Calculated properties

monoclinic Hf2N8PbSi3 (Pm) by DFT-PBE -> crystallographic density D_x 6.588 g/cm^3, mean NN distance 1.843 Å, lattice parameter along the a axis 8.130 Å, b 3.185 Å, unit-cell edge length c 8.296 Å, ∠(a, c) of the conventional cell 116.8 °
Pd3IrCo6 (Pm) by DFT-PBEsol -> crystallographic density D_x 11.70 g/cm^3, mean NN distance 2.503 Å, lattice parameter along the a axis 4.538 Å, b 2.604 Å, unit-cell edge length c 10.51 Å, ∠(a, c) of the conventional cell 98.40 °